When an extra Ir atom in amorphous Al2O3 (charge +2, Fermi level at mid-gap, mean over cells' lowest sites) is calculated with HSE06 on r²SCAN geometries (remark: not checked against measurements; a learned potential made the glass; the glass settled further in some cells), the dissolution energy with respect to a free Ir atom is -2.46 eV. We ran r²SCAN molecular dynamics on a primary O recoil in alumina (corundum structure, PKA coordinated by 4 Al, 190-atom supercell at 0 K, recoil direction [1 -0.64 -0.36 -0.5], 54° from the direction to a bonded neighbor, impact parameter 0.7 Å with the O atom 2.6 Å ahead) and found that its maximum PKA displacement at a recoil energy of 32.6 eV is 3.82 angstrom and its maximum PKA displacement at a recoil energy of 35.7 eV is 3.89 angstrom. We ran harmonic transition-state theory on rev-vdW-DF2 on the reaction SiH2I2* → SiH2I* + I* on Si-terminated tetragonal MoSi2(112) precovered with 16.9 Si per nm² (1.24 nm² cell) (remark: this method missed its lab check on clean surfaces' barriers; the surface itself rearranges; the layer rearranges into a lower form than its reference; the layer has a lower arrangement that the search missed; counts from the reactant's rearranged layer) and found that its decadic logarithm of the forward rate coefficient in s⁻¹ at 200 °C is 10.5, its decadic logarithm of the forward rate coefficient in s⁻¹ at 300 °C is 10.9, its decadic logarithm of the forward rate coefficient in s⁻¹ at 400 °C is 11.1 and its log10 of the site-normalized backward rate constant in s⁻¹ at unit coverages, 300 °C is -1.9. We ran GGA-PBEsol on a native tantalum interstitial (Taᵢ) in tantalum trialuminide [I4/mmm] (Strukturbericht D0_22) (remark: the same calculation in r2SCAN missed its lab check on diffusion in compounds; its lowest form is Ta on Al's site plus Al interstitial) and found that its activated-state energy for defect transport in the c direction, measured from the unreconstructed structure is 0.73 eV. When adsorbed layer of W atoms on Si-terminated tetragonal WSi₂(112) (supercell area of 1.24 nm²) is calculated with rev-vdW-DF2 (remark: lies above a mixture of thinner and denser layers in rev-vdW-DF2), the work function at a coverage of 4.8 per nm² is 4.44 eV and the average Bader charge per adsorbate at a coverage of 4.8 nm⁻² is 0.02 e. We ran RPBE on Al on Mo's site paired with one Mo vacancy in Al5Mo [R-3c] (remark: not checked against measurements) and found that its association energy for Mo vacancy and Al on Mo's site (positive means attraction) is 0.09 eV. When the aqueous cleavage of the Si-O bond of SiF-O at a corner of the cube Si8O12, whose other corners bear H (a cluster model of SiO2) by water (in neat water with 3 additional explicit waters, associative route) is calculated with ωB97M-V/SMD//B3LYP-D4 (remark: this method missed its lab check; the change with temperature is unreliable), the activation free energy at 80 °C (largest rise from the reactants or any earlier minimum) is 73.0 kJ mol⁻¹, the decadic logarithm of the Eyring–Polanyi rate per bond in s⁻¹ at 80 °C in neat water is 2.1, the activation free energy at 160 °C (largest rise from the reactants or any earlier minimum) is 87.1 kJ mol⁻¹ and the decadic logarithm of the Eyring–Polanyi rate per bond in s⁻¹ at 160 °C in neat water is 2.5. We ran RPBE + transition-state theory with a kT/h prefactor on Si dangling-bond defect backed by Ge, O and Si, one each, near the interface of HfO₂/SiO₂ on Si₀.₇₅Ge₀.₂₅(001) strained to Si (0.6 Å into the Si0.75Ge0.25 from interface 1, the upper (001) face of Si0.75Ge0.25 against SiO2, total charge 0, reaction: Si• + HF → Si-F + H) (remark: one path at one site in one model; the released atom ends up bonded, not free; the reactants have a lower arrangement; not checked against measurements) and found that its log10 of the forward rate constant (s⁻¹) from the ZPE-corrected barrier at 125 °C is 4.0 and its log10 of the forward rate constant (s⁻¹) from the ZPE-corrected barrier at 400 °C is 7.9. We ran PBEsol on rescaled r²SCAN geometries on a free-standing 0.67 nm thick (111) film of Ir [Fm-3m] (3 atomic layers, with 7.8 Cl atoms/nm² adsorbed in an ordered layer on the top face, 300 K, current along [10-1]) (remark: not checked against measurements; the adsorbed atoms are so close that they probably repel and overlap) and found that its ballistic conductance per unit width for a Fermi level shift of -0.2 eV is 13.7 G₀/nm, its ballistic conductance per unit width for a Fermi level shift of -0.1 eV is 13.5 G₀/nm, its ballistic conductance per unit width for a Fermi level shift of +0.1 eV is 13.6 G₀/nm and its ballistic conductance per unit width for a Fermi level shift of +0.2 eV is 13.9 G₀/nm. We ran HSE06-D3(BJ)//r²SCAN+rVV10 on the reaction NH2* + H* → NH3(g) (recombinative desorption) at two neighbouring top atoms (Ga-NH2 and Ga-H) on otherwise H-covered GaN(0001), strained by +1.5% in its plane (H on three top atoms in four, 1.08 nm² cell) (remark: not checked against measurements) and found that its reaction energy with products at infinite separation is 2.65 eV, its reaction energy to the adsorbed products, before desorption is 0.83 eV and its energy required to desorb the gaseous product is 1.82 eV. When 9R Li [R-3m] (r2SCAN structure) is calculated with HSE06 + Boltzmann transport with a constant relaxation time (remark: the same calculation in r2SCAN missed its lab check on Hall coefficients for a constant mean free path), the weak-field ordinary Hall coefficient at 295 K with the magnetic field along the a axis is -1.33 ×10⁻¹⁰ m³/C, the initial slope dρ_H/dB of the ordinary Hall resistivity at 295 K for B ∥ c (negative if electron-like) is -1.18 ×10⁻¹⁰ m³/C and the orientation-averaged normal Hall coefficient at 295 K (low field, negative for n-type conduction) is -1.28 ×10⁻¹⁰ m³/C. When Cl-exchanged Si(111):H (one H per top Si atom) with 0.9 H per nm² converted to Cl (1.15 nm² supercell) is calculated with r²SCAN+rVV10 (remark: from a provisional projection), the mean ICOHP of the intact Si–Si back bonds before modification, for surface Si bonded to 1 Cl of the added atoms is -5.55 eV and the mean ICOHP of remaining silicon–silicon back bonds after the modification at surface Si attached to 1 added Cl is -5.57 eV. We ran harmonic transition-state theory on r²SCAN+rVV10//rev-vdW-DF2 on hydrogen transfer from SiH₂Cl* to the Sc/Si-terminated ScSi(010) surface (c < a < b axis convention) to give SiHCl* and H* (remark: the same calculation in rev-vdW-DF2 missed its lab check on barriers; no saddle, as the path falls straight to the products) and found that its decadic logarithm of the forward rate coefficient in s⁻¹ at 200 °C is 11.7, its decadic logarithm of the forward rate coefficient in s⁻¹ at 300 °C is 11.7, its decadic logarithm of the forward rate coefficient in s⁻¹ at 400 °C is 11.7 and its log10 of the site-normalized backward rate constant in s⁻¹ at unit coverages, 300 °C is 12.0. We ran r²SCAN-D4/SMD//B3LYP-D4 with no outer waters and a literature proton hydration energy on the aqueous equilibrium [NiF2(H2O)4] ⇌ [NiF2(OH)(H2O)3]⁻ + H⁺ (remark: the same calculation in ωB97M-V/SMD missed its lab check; the method's mean absolute error on like measurements is 4.0 log units) and found that its acid dissociation constant (pKa) at 25 °C is 14.5. When Si–O bond scission in aqueous Si(OSiH₃)₂F-OSiH₃, a molecular model of SiO₂, by H2O with the aid of NH₃ (with 3 extra explicit water molecules and 1 M etchant, via an associative route) is calculated with ωB97M-V/SMD//B3LYP-D4 (remark: this method missed its lab check), the ΔG_RC relative to isolated reactants (T = 25 °C) is 29.0 kJ mol⁻¹, the ΔG_TS1 referenced to the separate reactants (Si–O bond making and H transfer, T = 25 °C) is 54.2 kJ mol⁻¹, the free energy of intermediate 1 (adduct) at 25 °C with respect to the separated reactants is 8.8 kJ mol⁻¹, the Gibbs free energy of the second intermediate (adduct) relative to the separated reactants at 25 °C is 55.5 kJ mol⁻¹, the relative free energy ΔG of the adduct INT3 at 25 °C with the separated reactants as reference is 54.8 kJ mol⁻¹ and the Gibbs free energy of the product complex relative to the separated reactants at 25 °C is 15.1 kJ mol⁻¹. We ran PBEsol + Boltzmann transport on bcc Mo(111) roughened by 0.5 monolayer of its own atoms on random lattice sites (averaged over 2 configurations, surface cell area 155 Å²) (remark: the same calculation in r2SCAN missed its lab check) and found that its 1 − p, with p the Fuchs specularity parameter (0 for specular reflection) is 0.854 and its one surface's contribution to (ρ − ρ_0)d in a thick film is 9.61 μΩ cm nm. We ran r²SCAN on the 180° domain wall on (10-10) in wurtzite MgSe (the zigzag inversion boundary IDB*) (remark: not checked against measurements) and found that its domain wall formation energy per unit area is 74.8 mJ/m², its domain-wall migration barrier per unit area is 177.9 mJ/m² and its change in polarization across the domain wall is 100.4 μC/cm². We ran r²SCAN on ZrO₂ (polar orthorhombic Pca2₁) doped with Al on 6.25% of the cation sublattice and charge-balanced by vacancies on 1.56% of O sites (ε = +2% (biaxial), (111) film, Zr₃₀Al₂O₆₃ SQS supercell, uniform P reversal, oxygen moving across the cation planes via a Pbcm structure) (remark: not checked against measurements; the polar phase is strongly distorted) and found that its polarization switching barrier is 160.4 meV per formula unit, its energy of the switched state referenced to the as-built state, dopants staying on the same sites is 14.0 meV per formula unit and its P_s = ΔP/2 along the c axis is 81.8 μC/cm². When Mg-substituted wurtzite ZnO (41.7% cation-site substitution) (σ = 0, monodomain, single SQS configuration, Zn₂₈Mg₂₀O₄₈) is calculated with GGA-PBEsol (remark: not checked against measurements), the elastic tensor component C11 is 196 GPa, the elastic tensor component C12 is 113 GPa, the elastic tensor component C13 is 101 GPa, the elastic tensor component C33 is 182 GPa and the elastic tensor component C44 is 42 GPa. When the formation of H₂O and Si(OH)₃(OSiH₃) from H₂O₂ and Si(OH)₃(SiH₃) in aqueous solution (un-ionized molecules at 1 M in pure water, without explicit solvation) is calculated with PBE0-D3(BJ)/SMD//B3LYP-D4 (remark: checked against only a few measurements), the Δ_rG(25 °C) is -521.1 kJ mol⁻¹. We ran r²SCAN on an O atom (bonded to 1 In, 1 Ga and 1 Zn; 3.85 Å from the defect) at an O vacancy holding two H (charge +2; as one H on metal and a hydroxyl; the missing O was bonded to 1 In and 2 Ga; nearest metals Ga at 1.7 Å, In at 2.2 Å, Ga at 2.5 Å, Zn at 3.0 Å and Ga at 3.5 Å) in a-InGaZnO₄ (low density, 5.53 g/cc) (remark: such values missed their lab check; a learned potential made the glass) and found that its ¹⁷O quadrupolar coupling constant C_Q is 5.69 MHz and its quadrupolar asymmetry parameter η_Q is 0.81. When nickel interstitial migration in zirconium diboride [P6/mmm] is calculated with optB86b-vdW on r²SCAN geometries (remark: not checked against measurements; may not be converged with the cell's size), the solution energy at the highest saddle point, relative to bulk Ni is 7.29 eV. We ran LC-ωPBE-D3(BJ)/SMD//B3LYP-D4 on Ge–Si oxidation by Br₂(aq) in SiGe modeled as the Ge(SiH₃)(OH)₂-SiH₃ cluster (oxidation in a single elementary step, 1 molar etchant, 3 more waters included explicitly) (remark: this method missed its lab check; ωB97M-V's barriers for Ge and SiGe are far above those from measured etch rates) and found that its activation free energy at 25 °C (largest rise from the reactants or any earlier minimum) is 100.0 kJ mol⁻¹ and its common logarithm of the transition-state theory (TST) rate per bond per second in 1 molar etchant at 25 °C is -4.7. We ran r²SCAN + T-matrix and Boltzmann transport on gallium-site aluminum (AlGa) in gallium arsenide (uncharged defects, concentration 1×10^20 cm^-3) (remark: this method missed its lab check) and found that its κ_ph at T = 200 K is 56.2 W/mK, its κ_ph at T = 400 K is 27.1 W/mK and its κ_ph at T = 600 K is 17.5 W/mK. When TaCl₅ adsorbed on the clean RuAl(110) surface (molecular adsorbate, areal density 1.00 nm⁻²) is calculated with vdW-DF2 (remark: at best metastable, as a reacted form is lower in r2SCAN+rVV10), the shortest bond length between an Ta atom of the adsorbate and an Al atom of the surface is 2.75 angstrom. We ran a mean-field microkinetic model on rev-vdW-DF2 (worse than guessing on published processes) on ruthenium deposition on Ru(0001) by thermal ALD cycles of a Ru(butadiene)(PhEt) dose, exposure to HI and a final H₂ step (doses: 10 Pa for 2 s then 100 Pa for 10 s then 100 Pa for 10 s, with 5 s purges, PhEt: ethylbenzene) (remark: this model missed its lab check; the precursor already loosens a ligand as it lands; the model has no sink for the precursor's carbon, so any that stays limits growth; no growth of Ru, with solid C favoured; that may be false, as this functional puts deposition too far uphill) and found that its net GPC (Ru, 200 °C) is 0.00 atoms/nm². When yttrium-site tantalum (TaY) in C-type yttrium oxide (24d site, 6-fold O coordination, mean distance 2.28 Å) is calculated with r²SCAN with HSE06 band edges, the 0–0 transition energy for hole capture starting from charge state 0 is 4.62 eV, the reorganisation energy λ for hole capture by a centre of charge 0 is 1.45 eV, the ⟨ħω⟩ (h⁺ capture, initial q = 0) is 43 meV, the classical NMP hole-capture barrier (initial charge state 0) is 1.72 eV and the PL band width W(300 K) for hole capture by the 0 state is 0.71 eV. We ran scalar-relativistic r²SCAN on an isolated pair of neutral Ar and Te atoms (lowest electronic state found, positive if the Te end is positive) and found that its dipole moment at a separation of 0.6 Å is -2.51 D, its dipole moment at a separation of 0.7 Å is -0.59 D, its dipole moment at a separation of 0.8 Å is 0.23 D, its dipole moment at a separation of 0.9 Å is -1.55 D, its dipole moment at a separation of 1 Å is -3.75 D and its dipole moment at a separation of 1.1 Å is -4.25 D. When oxygen vacancy (V_O) close to the interface between amorphous SiO₂ and amorphous InGaZnO₄ (3.3 Å into the amorphous InGaZnO4 from interface 1, total charge +1, reaction: H in the O vacancy → the vacancy + H on a nearby anion) is calculated with HISS (remark: one path at one site in one model; the reactants have a lower arrangement; not checked against measurements), the forward activation energy is 1.50 eV and the E_FS − E_IS is -0.02 eV. When the aqueous cleavage of the Si-Ge bond of Si(GeH3)2(OH)-GeH3 (a cluster model of SiGe) by HF2⁻ (3 further explicit waters, etchant at 1 mol/L, associative path) is calculated with r²SCAN-D4/SMD//B3LYP-D4 (remark: this method missed its lab check), the ΔG_RC relative to isolated reactants (T = 25 °C) is 14.1 kJ mol⁻¹, the G(TS1) − ΣG(isolated reactants) at 25 °C (Si–F bond formation and 2 H transfers) is 46.1 kJ mol⁻¹, the free energy of intermediate 1 (adduct) at 25 °C with respect to the separated reactants is 43.9 kJ mol⁻¹, the ΔG of TS2 vs. separated reactants (Si–Ge cleavage, 25 °C) is 54.0 kJ mol⁻¹, the G(Int3) − G(separated reactants) at 25 °C (Int3: bond cleaved, new group on the centre) is 51.7 kJ mol⁻¹ and the ΔG‡ of TS4 (H transfer) measured from the separated reactants at 25 °C is 49.7 kJ mol⁻¹. When 1,2,4-triazole adsorbed on amorphous Si₃N₄ film surface with NH₂ and NH site densities of 4.3 and 4.3 nm⁻², respectively (surface cell area 1.16 nm²) is calculated with rev-vdW-DF2//r²SCAN+rVV10 (remark: not checked against measurements; one patch of a glass that a learned potential made; the slab has a lower form), the E_ads of the molecule (negative = bound) is -1.03 eV. When (1,3-cyclohexadiene)(p-cymene)ruthenium adsorbed on a full inhibitor layer of (dimethylamino)trimethylsilane (bound by SiMe3(NMe2) + H* → SiC3H9* + C2H7N; 0.7 per nm²) on methylated amorphous SiO₂ with 2.8 Si-CH₃/nm² and 1.4 OH/nm² (model of SiOCH) (surface cell area 1.45 nm²) is calculated with transition-state theory on optB88-vdW//r²SCAN+rVV10 (remark: not checked against measurements; one patch of a glass that a learned potential made; the slab may have a lower form; with estimated vibrations), the E_a(molecular desorption, 250 °C) in the Arrhenius rate law is 1.00 eV, the decadic logarithm of the molecular desorption rate constant in s⁻¹ at 150 °C is 6.9, the decadic logarithm of the molecular desorption rate constant in s⁻¹ at 250 °C is 9.3 and the decadic logarithm of the molecular desorption rate constant in s⁻¹ at 350 °C is 10.8.